Re$_2$TaV (No. 10) by PET-MAD-S 1.6 (machine-learned potential) => minimum optical phonon frequency ω$_{min}$ at the Γ point (imaginary modes negative) 99.01 cm-1